Relaxed structures from a DFT study of interstitial H near the interface of Al2O3 on Al0.25Ga0.75N(0001)

They can include metastable forms and reference structures, such as a clean host or a free molecule. Learned potentials proposed many of the starting structures, and made any amorphous part.

A periodic cell (Al71Ga56H5N75O79, charge -1), relaxed in r2SCAN:
286
Lattice="11.4785 0 0 -0.4415 11.47 0 -0.3357 -0.4538 23.5157" pbc="T T T"
N 3.529 0.903 0.037
N 5.619 3.18 0.071
N 2.559 4.008 0.12
N 10.99 4.788 0.058
N 7.884 5.492 0.081
N 0.826 10.102 0.086
N 0.389 1.683 0.199
N 8.762 2.394 0.156
N 4.746 6.289 0.235
N 6.963 8.587 0.194
N 6.566 0.164 0.319
N 1.768 7.085 0.284
N 10.085 7.838 0.32
N 3.983 9.33 0.266
N 9.142 10.914 0.327
Al 5.208 1.461 0.737
Ga 2.21 2.187 0.719
Ga 10.514 3.015 0.726
Ga 7.391 3.717 0.692
Ga 4.349 4.463 0.773
Ga 1.241 5.257 0.781
Ga 9.623 5.988 0.783
Ga 6.579 6.76 0.787
Ga 0.391 8.359 0.849
Ga 2.599 10.632 0.754
Ga 10.981 11.346 0.805
Al 8.315 0.716 0.874
Al 3.517 7.577 0.851
Ga 8.707 9.082 0.893
Al 5.7 9.833 0.855
N 5.194 1.393 2.683
N 2.173 2.173 2.702
N 10.538 2.974 2.693
N 7.421 3.725 2.695
N 4.334 4.489 2.736
N 1.257 5.306 2.747
N 6.546 6.797 2.744
N 3.418 7.561 2.74
N 5.684 9.893 2.747
N 2.574 10.672 2.724
N 8.261 0.682 2.758
N 9.639 6.011 2.751
N 0.416 8.309 2.795
N 8.749 9.088 2.814
N 10.966 11.376 2.753
Al 6.523 0.184 3.337
Al 3.462 0.935 3.332
Ga 0.384 1.703 3.345
Ga 8.76 2.475 3.344
Ga 5.66 3.194 3.319
Ga 2.563 3.979 3.336
Ga 7.859 5.502 3.349
Ga 4.773 6.283 3.348
Ga 3.89 9.368 3.341
Ga 10.972 4.747 3.369
Al 1.701 7.044 3.368
Ga 10.091 7.802 3.371
Ga 6.974 8.58 3.398
Ga 0.828 10.119 3.388
Ga 9.183 10.891 3.385
N 6.532 0.18 5.239
N 3.417 0.899 5.252
N 0.323 1.725 5.309
N 8.797 2.477 5.309
N 5.657 3.215 5.281
N 2.554 3.978 5.293
N 10.94 4.705 5.333
N 7.825 5.545 5.308
N 4.808 6.314 5.309
N 1.677 7.034 5.269
N 10.046 7.837 5.327
N 3.852 9.389 5.296
N 0.837 10.128 5.338
N 9.182 10.839 5.341
N 6.999 8.562 5.353
Ga -0.079 -0.08 5.949
Ga 8.295 0.683 5.918
Ga 5.187 1.431 5.899
Ga 2.109 2.193 5.937
Al 10.515 2.96 5.941
Ga 7.428 3.734 5.911
Ga 4.33 4.507 5.884
Ga 1.232 5.254 5.942
Ga 9.619 6.024 5.912
Al 6.542 6.806 5.902
Ga 3.441 7.582 5.906
Ga 0.358 8.327 5.924
Al 8.744 9.085 5.918
Ga 5.644 9.869 5.909
Al 2.563 10.634 5.917
N 4.272 4.497 7.827
N 6.538 6.808 7.792
N 8.752 9.098 7.813
N 2.572 10.609 7.817
N -0.057 -0.048 7.909
N 8.285 0.711 7.878
N 5.163 1.447 7.852
N 2.062 2.23 7.916
N 10.5 2.909 7.853
N 7.442 3.701 7.867
N 1.255 5.224 7.918
N 9.622 6.009 7.855
N 3.438 7.625 7.86
N 0.351 8.314 7.873
N 5.587 9.879 7.859
Ga 5.63 3.239 8.437
Ga 4.761 6.3 8.408
Ga 6.963 8.619 8.434
Ga 6.503 0.194 8.502
Ga 3.397 0.924 8.506
Al 0.332 1.694 8.53
Al 8.751 2.452 8.459
Al 2.574 3.971 8.475
Ga 10.912 4.722 8.506
Ga 7.845 5.524 8.463
Ga 1.683 7.05 8.493
Ga 10.056 7.793 8.489
Al 3.858 9.379 8.466
Ga 0.81 10.096 8.519
Ga 9.192 10.885 8.483
N 8.772 2.472 10.343
N 4.762 6.28 10.328
N 5.596 3.276 10.375
N 2.648 3.982 10.386
N 7.809 5.538 10.412
N 10.045 7.761 10.428
N 6.926 8.699 10.368
N 3.846 9.416 10.363
N 9.196 10.883 10.423
N 6.452 0.208 10.468
N 3.359 0.892 10.476
N 0.294 1.692 10.474
N 10.876 4.702 10.482
N 1.691 7.026 10.46
N 0.842 10.047 10.479
Ga 7.398 3.718 10.917
Ga 1.235 5.204 10.9
Ga 5.112 1.52 11.034
Al 10.452 2.934 11.046
Al 4.373 4.567 10.989
Ga 6.497 6.864 10.953
Ga 3.486 7.597 10.968
Ga 8.736 9.107 10.986
Al 5.584 9.907 10.993
Ga -0.078 -0.172 11.146
Ga 8.276 0.687 11.058
Ga 2.073 2.232 11.062
Ga 0.328 8.252 11.107
Al 2.538 10.6 11.104
Ga 9.536 6.016 11.176
H 8.326 0.697 12.592
O 7.314 3.361 12.746
O 1.192 4.994 12.735
O 6.581 7.335 12.718
O 5.311 9.895 12.732
O 4.704 2.043 12.845
O 4.708 4.773 12.752
O 3.841 7.467 12.774
O 9.034 8.943 12.805
O 10.39 2.978 12.869
O -0.311 10.767 12.931
O 2.562 10.788 12.9
O 1.842 2.426 12.976
O 8.988 6.091 13.002
O 0.17 7.818 12.961
Al 5.663 3.398 13.628
Al 8.139 7.627 13.56
Al 8.736 2.833 13.745
Al 0.496 3.57 13.684
Al 5.298 8.271 13.696
Al 3.933 6.03 13.821
Al 0.811 6.384 13.777
Al 4.133 10.716 13.836
Al 10.544 9.176 13.907
Al 3.284 2.178 13.985
Al 1.068 11.156 14.146
O 8.642 1.27 14.633
O -0.366 5.324 14.591
O 2.357 6.247 14.697
O 5.489 0.4 14.814
O 4.1 3.562 14.843
Al 9.322 5.689 14.802
O 6.944 8.546 14.752
O 5.084 6.76 14.902
O 4.205 9.281 14.862
O 0.639 9.542 14.891
O 3.043 0.716 14.991
O 0.379 0.804 15.037
O 9.005 3.936 15.044
O 9.604 7.581 14.971
O 6.652 2.905 15.078
O 9.425 10.18 15.1
Al 10.118 0.429 15.262
O 0.861 3.33 15.413
Al 6.991 1.074 15.45
O 7.5 5.838 15.493
Al 7.965 9.538 15.856
Al 6.491 7.219 15.999
Al 7.472 4.13 16.165
Al -0.128 4.718 16.334
Al 4.439 0.767 16.366
O 7.192 10.992 16.415
Al 2.275 6.457 16.478
Al 0.504 1.901 16.58
Al 4.286 3.909 16.586
Al 3.984 9.037 16.561
Al 0.919 9.388 16.627
O 10.268 1.23 16.805
O 9.719 5.674 16.791
O 2.389 8.238 16.779
O 0.689 6.109 16.946
Al 9.685 7.473 16.907
H 1.136 10.93 16.923
O 6.083 1.342 17.039
O 7.997 8.147 16.969
O 3.747 2.305 17.163
O 5.903 4.422 17.204
O 5.284 7.935 17.201
O 3.266 5.22 17.279
O 10.843 8.81 17.302
O 3.907 10.662 17.28
O -0.284 3.388 17.523
O 8.443 3.686 17.657
Al 7.043 0.253 17.954
Al 9.533 2.348 17.962
O 1.318 1.537 18.248
O 8.413 1.044 18.643
Al 9.118 5.216 18.553
O 9.761 7.082 18.832
Al 3.398 2.323 18.911
Al 5.142 7.536 18.935
O 1.951 9.944 18.932
Al 5.951 4.527 19.023
Al 10.3 9.197 18.986
O 5.795 10.64 19.085
Al 1.522 -0.008 19.197
Al 0.378 3.156 19.247
O 2.206 3.656 19.233
O 8.679 9.992 19.227
Al 3.806 10.468 19.196
O -0.613 10.903 19.21
Al 2.966 5.274 19.258
O 4.719 5.873 19.308
O 1.714 6.552 19.381
O 3.812 8.563 19.363
Al 9.814 0.35 19.544
O 3.406 0.652 19.527
O 10.447 2.055 19.491
O 10.682 4.782 19.511
O 4.911 3.172 19.558
O 7.565 5.111 19.578
Al 1.991 8.326 19.639
Al -0.142 6.54 19.653
Al 7.067 9.617 19.722
O 6.561 7.978 19.805
O 0.143 8.405 19.93
O 1.533 -0.231 21.147
O 0.593 3.416 21.178
O 3.073 5.076 21.205
O 3.904 10.511 21.192
O 9.3 0.498 21.29
O 6.742 1.957 21.266
O 10.862 6.265 21.431
O 3.471 2.252 21.47
Al 5.281 2.853 21.459
O 8.949 3.747 21.469
O 5.833 4.671 21.475
Al 7.626 5.036 21.522
O 2.027 8.538 21.453
O 7.232 9.672 21.501
Al 3.192 0.415 21.561
Al 10.638 4.421 21.585
O 8.065 6.828 21.615
O 4.872 7.544 21.642
O 10.052 9.186 21.624
Al 0.499 9.561 21.646
Al 2.269 3.573 21.742
Al 8.371 2.018 21.767
Al 6.664 7.975 21.751
Al 4.511 5.807 21.884
Al 3.683 8.9 21.904
Al 9.686 7.438 22.002
Al 8.761 10.37 22.019
H 0.071 1.194 22.693
H 6.256 -0.3 22.808
H 1.403 6.673 22.779

A periodic cell (Al71Ga56H5N75O79, net moment 1 μB), relaxed in r2SCAN:
286
Lattice="11.4785 0 0 -0.4415 11.47 0 -0.3357 -0.4538 23.5157" pbc="T T T"
N 3.498 0.9 0.025
N 5.587 3.187 0.054
N 2.537 3.998 0.116
N 10.959 4.791 0.131
N 7.861 5.498 0.083
N 0.799 10.095 0.072
N 0.359 1.684 0.206
N 8.735 2.402 0.175
N 4.712 6.295 0.208
N 6.925 8.597 0.191
N 6.538 0.171 0.323
N 1.739 7.084 0.28
N 10.048 7.843 0.334
N 3.953 9.339 0.255
N 9.111 10.924 0.336
Al 5.18 1.462 0.74
Ga 2.18 2.182 0.734
Ga 7.365 3.727 0.708
Ga 10.484 3.006 0.77
Ga 4.323 4.474 0.776
Ga 1.23 5.257 0.81
Ga 9.582 6.004 0.825
Ga 6.544 6.766 0.785
Al 3.49 7.582 0.847
Ga 2.566 10.628 0.761
Ga 10.954 11.34 0.813
Al 8.285 0.722 0.893
Ga 0.359 8.357 0.859
Ga 8.671 9.092 0.905
Al 5.669 9.841 0.863
N 5.168 1.398 2.679
N 2.149 2.173 2.705
N 10.514 2.973 2.718
N 7.395 3.73 2.699
N 4.312 4.493 2.731
N 6.52 6.801 2.739
N 3.395 7.564 2.734
N 5.658 9.897 2.75
N 2.549 10.674 2.722
N 8.236 0.686 2.769
N 1.24 5.307 2.761
N 9.612 6.016 2.775
N 0.392 8.309 2.798
N 8.722 9.092 2.821
N 10.944 11.375 2.756
Al 6.498 0.187 3.347
Al 3.439 0.936 3.341
Ga 5.634 3.198 3.329
Ga 3.866 9.369 3.349
Ga 0.362 1.7 3.362
Ga 8.732 2.478 3.364
Ga 2.545 3.979 3.351
Ga 10.95 4.75 3.389
Ga 7.829 5.507 3.366
Ga 4.748 6.289 3.356
Al 1.681 7.048 3.379
Ga 10.067 7.81 3.388
Ga 6.947 8.582 3.409
Ga 0.805 10.119 3.399
Ga 9.159 10.893 3.398
N 6.512 0.182 5.245
N 3.398 0.9 5.256
N 0.306 1.725 5.318
N 8.776 2.48 5.32
N 5.637 3.218 5.284
N 2.537 3.979 5.301
N 10.922 4.708 5.346
N 7.804 5.548 5.318
N 4.788 6.317 5.312
N 1.66 7.037 5.275
N 10.028 7.841 5.336
N 3.833 9.39 5.3
N 0.82 10.129 5.344
N 9.164 10.841 5.349
N 6.981 8.564 5.358
Ga 8.276 0.683 5.928
Ga 5.168 1.433 5.907
Ga 2.092 2.194 5.949
Ga 7.407 3.737 5.923
Ga 4.313 4.511 5.895
Ga 9.599 6.028 5.924
Al 6.522 6.809 5.915
Ga 3.423 7.584 5.919
Ga 0.341 8.328 5.937
Al 8.726 9.087 5.931
Ga 5.625 9.87 5.918
Al 2.546 10.635 5.926
Ga 11.382 -0.08 5.961
Al 10.497 2.961 5.952
Ga 1.216 5.258 5.955
N 4.26 4.5 7.835
N 6.523 6.809 7.802
N 8.741 9.097 7.824
N 2.561 10.61 7.824
N -0.067 -0.049 7.916
N 8.273 0.709 7.885
N 5.15 1.451 7.856
N 2.049 2.231 7.925
N 10.486 2.908 7.862
N 7.427 3.703 7.876
N 1.242 5.228 7.927
N 9.608 6.013 7.864
N 3.425 7.627 7.871
N 0.339 8.316 7.883
N 5.575 9.878 7.866
Ga 5.616 3.241 8.447
Ga 4.748 6.301 8.422
Ga 6.952 8.621 8.444
Ga 6.49 0.196 8.505
Ga 3.386 0.924 8.513
Al 0.319 1.691 8.54
Al 8.736 2.452 8.465
Al 2.562 3.974 8.482
Ga 10.897 4.724 8.509
Ga 7.831 5.527 8.473
Ga 1.67 7.056 8.507
Ga 10.047 7.795 8.505
Al 3.847 9.381 8.476
Ga 0.801 10.096 8.53
Ga 9.183 10.884 8.492
N 8.756 2.47 10.349
N 4.753 6.281 10.342
N 5.585 3.278 10.384
N 2.638 3.985 10.39
N 7.8 5.539 10.422
N 10.046 7.761 10.447
N 6.923 8.699 10.378
N 3.842 9.418 10.374
N 9.196 10.881 10.431
N 6.443 0.209 10.466
N 3.354 0.893 10.482
N 0.285 1.686 10.485
N 10.863 4.701 10.48
N 1.682 7.032 10.476
N 0.843 10.047 10.488
Ga 7.387 3.72 10.922
Ga 1.222 5.207 10.893
Ga 5.108 1.52 11.037
Al 10.439 2.933 11.039
Al 4.362 4.567 10.999
Ga 6.49 6.867 10.962
Ga 3.48 7.601 10.979
Ga 8.734 9.108 10.999
Al 5.582 9.911 10.994
Ga 8.267 0.681 11.058
Ga 2.068 2.232 11.057
Ga 0.324 8.261 11.135
Al 2.537 10.604 11.115
Ga -0.079 -0.185 11.161
Ga 9.529 6.015 11.181
H 8.309 0.666 12.587
O 1.157 4.998 12.726
O 6.58 7.334 12.73
O 5.326 9.905 12.736
O 7.302 3.376 12.757
O 4.696 4.765 12.769
O 3.848 7.481 12.786
O 9.045 8.948 12.818
O 4.709 2.032 12.857
O 10.377 2.988 12.863
O -0.277 10.702 12.939
O 2.573 10.8 12.916
O 1.852 2.432 12.969
O 8.987 6.099 13.015
O 0.202 7.851 13.012
Al 5.657 3.396 13.64
Al 0.495 3.559 13.643
Al 8.141 7.64 13.559
Al 8.729 2.861 13.741
Al 5.308 8.282 13.701
Al 3.95 6.042 13.821
Al 0.818 6.382 13.785
Al 4.151 10.722 13.834
Al 10.562 9.174 13.944
Al 3.284 2.169 13.989
Al 1.079 11.146 14.157
O 8.602 1.276 14.577
O -0.373 5.368 14.614
O 2.372 6.197 14.686
O 5.473 0.412 14.838
Al 9.325 5.704 14.809
O 6.946 8.553 14.761
O 0.334 0.827 14.932
O 4.105 3.527 14.873
O 5.084 6.768 14.924
O 4.23 9.297 14.868
O 3.02 0.732 15.027
O 9.598 7.603 14.984
O 0.673 9.599 15.029
O 6.648 2.923 15.1
O 9.011 3.946 15.058
O 9.428 10.19 15.097
Al 10.081 0.445 15.19
Al 6.983 1.093 15.441
O 0.836 3.351 15.37
O 7.508 5.847 15.53
Al 7.973 9.548 15.852
Al 6.496 7.23 16.014
Al 7.484 4.136 16.184
Al -0.115 4.727 16.332
Al 4.434 0.774 16.384
Al 0.47 1.905 16.442
O 7.226 11.018 16.412
Al 2.305 6.411 16.457
Al 4.309 3.877 16.609
Al 4 9.027 16.557
O 10.219 1.313 16.696
O 2.45 8.171 16.741
O 9.736 5.702 16.812
Al 0.983 9.352 16.785
H 1.498 -0.196 16.917
Al 9.675 7.501 16.897
O 0.725 6.092 16.959
O 7.99 8.17 16.981
O 6.104 1.343 17.055
O 3.785 2.294 17.239
O 5.912 4.425 17.238
O 5.29 7.945 17.225
O 3.253 5.16 17.311
O 10.827 8.819 17.323
O 3.909 10.657 17.304
O -0.182 3.367 17.537
O 1.381 1.028 17.73
O 8.484 3.705 17.673
Al 7.131 0.298 17.943
Al 9.6 2.371 17.944
Al 9.086 5.261 18.541
O 1.626 9.779 18.536
O 8.476 1.102 18.663
O 9.728 7.13 18.861
Al 5.076 7.568 18.949
Al 3.5 2.297 18.995
Al 5.939 4.571 19.049
Al 10.26 9.175 19.006
Al 1.503 -0.108 19.142
O 5.856 10.707 19.09
O 2.146 3.514 19.216
Al 2.919 5.219 19.233
O 8.659 10.018 19.214
Al 4.013 10.541 19.202
Al 0.278 3.37 19.327
O 4.666 5.899 19.322
O 3.754 8.686 19.308
O -0.643 10.882 19.27
O 1.685 6.535 19.398
O 3.346 0.558 19.457
O 10.595 2.025 19.453
O 10.649 4.838 19.46
Al 9.835 0.37 19.574
O 4.934 3.189 19.599
O 7.555 5.141 19.587
Al 1.944 8.33 19.576
Al -0.185 6.56 19.689
Al 7.077 9.617 19.726
O 6.503 8.007 19.81
O 0.103 8.392 19.996
O 1.57 -0.319 21.068
O 0.55 3.535 21.207
O 3.061 5.02 21.164
O 3.948 10.538 21.177
O 9.3 0.527 21.305
O 6.73 1.958 21.275
O 3.435 2.213 21.395
O 2.037 8.578 21.385
Al 5.284 2.866 21.506
O 8.943 3.757 21.48
O 5.82 4.69 21.471
Al 7.609 5.056 21.532
O 10.797 6.259 21.457
O 7.209 9.69 21.501
Al 3.171 0.382 21.575
O 8.019 6.85 21.618
O 4.825 7.558 21.611
O 10.002 9.193 21.634
Al 0.461 9.521 21.636
Al 10.595 4.454 21.74
Al 8.351 2.029 21.798
Al 2.244 3.553 21.751
Al 6.623 7.996 21.759
Al 4.475 5.813 21.853
Al 3.668 8.924 21.902
Al 9.633 7.454 22.022
Al 8.731 10.392 22.033
H 0.016 1.203 22.7
H 6.238 -0.293 22.812
H 1.367 6.658 22.775

A periodic cell (Al71Ga56H5N75O79, net moment 1 μB), relaxed in r2SCAN:
286
Lattice="11.4785 0 0 -0.4415 11.47 0 -0.3357 -0.4538 23.5157" pbc="T T T"
N 3.515 0.899 0.01
N 5.606 3.185 0.047
N 2.563 3.991 0.1
N 10.978 4.793 0.118
N 7.877 5.498 0.086
N 0.817 10.082 0.081
N 0.377 1.678 0.2
N 8.756 2.401 0.176
N 4.73 6.297 0.217
N 6.938 8.594 0.19
N 6.556 0.168 0.319
N 1.756 7.079 0.279
N 10.063 7.838 0.329
N 3.964 9.335 0.256
N 9.128 10.918 0.336
Al 5.196 1.46 0.729
Ga 2.198 2.181 0.721
Ga 7.384 3.724 0.704
Ga 10.507 3.008 0.761
Ga 4.34 4.471 0.77
Ga 1.251 5.249 0.795
Ga 9.602 5.998 0.82
Ga 6.562 6.764 0.787
Al 3.503 7.579 0.85
Ga 2.581 10.629 0.757
Ga 10.972 11.336 0.808
Al 8.303 0.72 0.888
Ga 0.373 8.346 0.861
Ga 8.686 9.087 0.902
Al 5.682 9.839 0.86
N 5.183 1.395 2.672
N 2.166 2.17 2.698
N 10.531 2.97 2.713
N 7.41 3.727 2.697
N 4.327 4.49 2.728
N 6.535 6.799 2.742
N 3.409 7.562 2.736
N 5.672 9.894 2.748
N 2.564 10.672 2.72
N 8.251 0.683 2.766
N 1.257 5.302 2.753
N 9.628 6.012 2.773
N 0.406 8.303 2.801
N 8.736 9.088 2.819
N 10.959 11.371 2.753
Al 6.513 0.184 3.341
Al 3.454 0.934 3.335
Ga 5.649 3.194 3.322
Ga 2.56 3.975 3.343
Ga 3.88 9.366 3.347
Ga 0.379 1.696 3.355
Ga 8.749 2.475 3.356
Ga 10.968 4.746 3.382
Ga 7.845 5.504 3.362
Ga 4.763 6.285 3.352
Al 1.696 7.042 3.376
Ga 10.081 7.806 3.385
Ga 6.962 8.58 3.406
Ga 0.82 10.115 3.394
Ga 9.174 10.889 3.393
N 6.525 0.178 5.241
N 3.412 0.896 5.252
N 0.32 1.72 5.314
N 8.79 2.476 5.316
N 5.65 3.214 5.28
N 2.55 3.975 5.296
N 10.936 4.704 5.343
N 7.817 5.544 5.316
N 4.801 6.314 5.311
N 1.673 7.033 5.275
N 10.042 7.837 5.335
N 3.846 9.386 5.299
N 0.834 10.125 5.341
N 9.178 10.836 5.346
N 6.994 8.561 5.358
Ga 8.29 0.678 5.921
Ga 5.181 1.43 5.9
Ga 2.105 2.19 5.942
Al 10.511 2.956 5.945
Ga 7.42 3.733 5.916
Ga 4.325 4.506 5.888
Ga 1.23 5.254 5.949
Ga 9.613 6.024 5.918
Al 6.535 6.805 5.91
Ga 3.436 7.581 5.916
Ga 0.354 8.325 5.933
Al 8.74 9.082 5.928
Ga 5.638 9.867 5.914
Al 2.559 10.632 5.921
Ga -0.082 -0.085 5.955
N 4.27 4.496 7.83
N 6.533 6.805 7.799
N 8.755 9.091 7.823
N 2.573 10.607 7.822
N -0.054 -0.054 7.914
N 8.285 0.703 7.88
N 5.161 1.447 7.851
N 2.06 2.227 7.922
N 10.498 2.902 7.857
N 7.437 3.699 7.87
N 1.254 5.226 7.926
N 9.62 6.011 7.861
N 3.436 7.624 7.872
N 0.351 8.315 7.883
N 5.586 9.874 7.864
Ga 5.625 3.237 8.439
Ga 4.758 6.296 8.416
Ga 6.964 8.615 8.437
Ga 6.5 0.192 8.497
Ga 3.398 0.921 8.507
Al 0.331 1.686 8.534
Al 8.746 2.446 8.455
Al 2.573 3.97 8.475
Ga 10.908 4.719 8.498
Ga 7.843 5.522 8.464
Ga 1.68 7.054 8.505
Ga 10.062 7.79 8.505
Al 3.858 9.379 8.474
Ga 0.815 10.093 8.528
Ga 9.196 10.878 8.485
N 8.762 2.464 10.34
N 4.761 6.274 10.339
N 5.589 3.274 10.378
N 2.644 3.982 10.384
N 7.811 5.534 10.414
N 6.933 8.692 10.372
N 3.852 9.418 10.376
N 9.21 10.871 10.427
N 6.45 0.205 10.46
N 3.364 0.892 10.478
N 0.294 1.678 10.484
N 10.871 4.694 10.469
N 1.689 7.034 10.481
N 10.064 7.755 10.454
N 0.859 10.046 10.492
Ga 7.392 3.715 10.909
Ga 1.228 5.205 10.879
Ga 8.276 0.674 11.044
Ga 5.115 1.518 11.034
Al 10.444 2.928 11.024
Al 4.366 4.561 10.995
Ga 6.5 6.859 10.95
Ga 3.49 7.598 10.973
Ga 8.743 9.099 10.993
Al 5.596 9.906 10.984
Ga 2.078 2.23 11.05
Ga 0.338 8.264 11.149
Al 2.55 10.61 11.118
Ga -0.069 -0.195 11.157
Ga 9.539 6.004 11.175
H 8.317 0.639 12.57
O 7.296 3.376 12.743
O 1.149 5.002 12.71
O 6.59 7.314 12.722
O 5.35 9.893 12.73
O 10.372 2.994 12.844
O 4.686 4.752 12.773
O 3.862 7.482 12.779
O 9.045 8.936 12.815
O 4.704 2.029 12.856
O -0.252 10.654 12.939
O 2.59 10.833 12.932
O 1.861 2.431 12.962
O 9.003 6.088 13.013
O 0.23 7.878 13.056
Al 5.655 3.39 13.638
Al 0.491 3.561 13.615
Al 8.147 7.618 13.554
Al 8.725 2.869 13.722
Al 5.327 8.266 13.694
Al 3.959 6.041 13.81
Al 0.821 6.373 13.786
Al 4.177 10.698 13.82
Al 10.547 9.169 13.938
Al 3.284 2.168 13.998
Al 1.07 11.185 14.149
O 8.583 1.268 14.53
O -0.371 5.365 14.608
O 2.384 6.185 14.666
O 5.449 0.422 14.825
O 0.27 0.885 14.822
Al 9.335 5.693 14.814
O 6.956 8.534 14.751
O 4.117 3.494 14.9
O 5.094 6.758 14.916
O 4.248 9.285 14.86
O 9.013 3.934 15.048
O 9.596 7.601 14.991
Al 10.049 0.442 15.148
O 2.969 0.767 15.092
O 6.658 2.918 15.084
O 9.438 10.183 15.087
O 0.725 9.731 15.153
O 0.851 3.376 15.336
Al 6.985 1.09 15.405
O 7.518 5.84 15.53
Al 7.986 9.523 15.838
Al 6.498 7.218 16.014
Al 7.484 4.129 16.181
Al 0.392 1.941 16.335
Al -0.098 4.731 16.339
Al 4.489 0.795 16.401
Al 2.336 6.385 16.436
O 7.218 10.998 16.36
O 10.185 1.325 16.649
Al 4.304 3.845 16.643
Al 4.015 9.029 16.551
O 2.478 8.14 16.731
H 2.135 0.628 16.81
O 9.755 5.673 16.801
Al 0.981 9.208 16.812
O 0.738 6.121 16.92
Al 9.655 7.467 16.927
O 6.134 1.348 17.03
O 7.983 8.16 16.984
O 5.917 4.407 17.236
O 5.298 7.945 17.217
O 3.775 2.265 17.305
O 3.275 5.163 17.295
O 10.803 8.795 17.312
O 3.926 10.666 17.279
O 1.378 0.819 17.387
O -0.135 3.324 17.522
O 8.485 3.702 17.663
Al 7.14 0.265 17.901
Al 9.577 2.362 17.931
O 1.565 9.842 18.426
O 8.47 1.064 18.622
Al 9.12 5.23 18.56
O 9.738 7.077 18.846
Al 5.076 7.581 18.945
Al 5.957 4.575 19.047
Al 10.3 9.24 18.989
Al 3.489 2.308 19.109
O 5.888 10.681 19.061
Al 1.496 0.019 19.16
O 2.192 3.606 19.217
Al 2.931 5.268 19.235
O 8.686 10.008 19.219
Al 4.065 10.548 19.201
O -0.643 10.954 19.209
O 4.681 5.91 19.309
O 3.742 8.717 19.257
O 3.405 0.521 19.424
Al 0.341 3.264 19.352
O 1.701 6.585 19.358
O 10.489 2.071 19.459
O 10.705 4.806 19.453
Al 1.937 8.387 19.539
Al 9.82 0.39 19.579
O 4.978 3.191 19.61
O 7.575 5.129 19.589
Al -0.164 6.55 19.669
Al 7.106 9.602 19.723
O 6.506 8.005 19.805
O 0.11 8.417 19.962
O 1.609 -0.403 21.069
O 0.565 3.519 21.223
O 3.067 5.047 21.176
O 3.98 10.524 21.178
O 9.307 0.52 21.309
O 6.763 1.959 21.277
O 3.465 2.207 21.341
O 10.817 6.269 21.438
O 2.054 8.546 21.364
Al 5.322 2.871 21.5
O 8.958 3.769 21.485
O 5.835 4.703 21.479
Al 7.624 5.059 21.534
O 7.232 9.681 21.495
Al 3.178 0.362 21.556
O 8.032 6.852 21.613
O 4.833 7.561 21.601
O 10.027 9.188 21.636
Al 2.261 3.55 21.726
Al 10.618 4.457 21.712
Al 0.484 9.49 21.651
Al 8.381 2.037 21.8
Al 6.633 7.993 21.759
Al 4.486 5.817 21.865
Al 3.673 8.917 21.905
Al 9.647 7.45 22.016
Al 8.752 10.384 22.034
H 0.04 1.203 22.692
H 6.254 -0.298 22.808
H 1.391 6.655 22.774
